Simulation summary

MnFeZn₄ (P4/mmm) (-0.8% strain applied along the [100] axis) was studied in BLYP, where its magnetic moment equals 0.85 μB/atom.